Computed values

| compound | system | functional | remark | result |
|---|---|---|---|---|
| Sb monomer on Rh(111) | no reaction with the surface | RPBE | the same calculation in r2SCAN+rVV10 missed its lab check | energy released on adsorbing a free atom from vacuum (positive if exothermic) 3.98 eV |
| amorphous oxide with a metal composition of In:Ga:Zn = 1:4:1 | Ga atom (neighbours O at 1.77, 1.80 and 1.82 Å; nearest metal Zn at 3.12 Å; 2.39 Å from the defect) at an O vacancy (charge +2; the missing O was bonded to 1 In, 1 Ga and 1 Zn; nearest metals Ga at 2.4 Å, Zn at 2.6 Å, In at 2.6 Å, Ga at 2.8 Å and Ga at 2.9 Å) | LAK on r2SCAN geometries | such values missed their lab check; a learned potential made the glass | nuclear quadrupole coupling constant C_Q of ⁷¹Ga 62.4 MHz; η (EFG) 0.22 |
| cubic Y2O3 | complex formed by substitutional calcium on the yttrium site and substitutional nitrogen on the oxygen site, charge -1, spin 1/2, on the Y site with 6 O at a mean 2.28 Å, about C1 symmetry, nucleus: Y with 1 N at 2.27 Å and 5 O at 2.27 to 2.33 Å, 2.27 Å from the atom with the most spin | r2SCAN on HSE06 geometries | - | spin-up minus spin-down electron count in the atom's Voronoi cell -0.007 electrons |
| amorphous InGaZnO4 | O atom (of a hydroxyl; neighbours In at 2.21 Å (which has 6 O), In at 2.22 Å (6 O), Ga at 2.23 Å (5 O); H at 0.965 Å; 0.96 Å from the defect) at interstitial H (charge +1; as a hydroxyl; nearest metals Ga at 2.6 Å, In at 2.7 Å, In at 2.7 Å, Ga at 3.0 Å and Zn at 3.4 Å) | r²SCAN | not checked against measurements; a learned potential made the glass; includes a lasting rearrangement of the glass; without the cell's charged background, about 0.2 eV higher per unit of positive charge; with the core hole its sign may differ | initial-state oxygen 1s core-electron binding energy minus its mean value in the film without defects 0.38 eV; initial-state ΔBE(O 1s) vs. the same atom without the defect 0.91 eV |